Simulation summary

Cu5In (P-62m, hexagonal), (10-10) surface, t_film = 11.9 Å by r2SCAN meta-GGA => avg. NN distance rNN 2.515 Å, slab thickness d between the centres of the outermost atoms 10.40 Å, shortest interatomic distance 2.402 Å
NbCo3Al2 (P4/mmm, tetragonal), (110) surface, t_film = 7.8 Å by r2SCAN meta-GGA => avg. NN distance rNN 2.457 Å, slab thickness d between the centres of the outermost atoms 6.228 Å, shortest interatomic distance 2.406 Å
YZrBi (P4/nmm, tetragonal), (100) surface, t_film = 6.5 Å by r2SCAN meta-GGA => avg. NN distance rNN 3.129 Å, slab thickness d between the centres of the outermost atoms 4.609 Å, shortest interatomic distance 3.027 Å
Ag2TeS3 (Cc), (010) surface, 17.0 Å film by HSE06 hybrid DFT => avg. NN distance rNN 2.420 Å, slab thickness d between the centres of the outermost atoms 16.58 Å, shortest interatomic distance 2.333 Å